DFT results

Formula & Space group & Functional & Result \\
\hline
Rh$_6$LuSiP$_3$ & No. 187 & r2SCAN meta-GGA & net magnetic moment 0.00 μB per atom \\
niobium oxide dichloride & No. 12 & r2SCAN meta-GGA & electronic permittivity by r2SCAN 5.16 \\
Ru: the Ru(0001) surface with 1 C, 2 N and 2 H added, structure c2f81f & - & PBEsol & energy from the start -0.17 eV \\
Tl2TiO3 & Cmcm & r²SCAN+rVV10 & formation energy -2.04 eV per atom \\